First-principles data

thionyl fluoride (SOF2) in P2_1 was studied in r2SCAN+rVV10, where its formation enthalpy equals -1.65 eV per atom. CaO6H4 in C2/m was studied in r²SCAN, where its formation enthalpy equals -0.93 eV per atom. Within r2SCAN+U, MnNiAc2O6 in R-3 is found to have a magnetisation μ0M of 0.48 T and an energy of the lowest non-ferromagnetic order relative to the ferromagnetic state of 42 meV per magnetic atom. ramsdellite titanium dioxide in Pnma was studied in r2SCAN+rVV10, where its theoretical minimum direct band gap equals 3.10 eV. As measured, TiO2 (anatase, I41/amd) has a smallest direct gap of 3.5 eV. Within r²SCAN, PtIr2Ni3Ta2 in Amm2 is found to have a formation enthalpy of -0.54 eV per atom. Within HSEsol, germanium tetrachloride (GeCl4) in P2_1/c is found to have a formation enthalpy of -1.03 eV per atom. Within r2SCAN+U, FeSr2O3Cl in P4/nmm is found to have a density ρ of 4.70 g/cm³ and a formation energy ΔEcp relative to the most competing phases of -28 meV per atom. Within r2SCAN+D3, HfBaSe3 in Pnma is found to have a net spin moment of 0.00 Bohr magnetons per atom.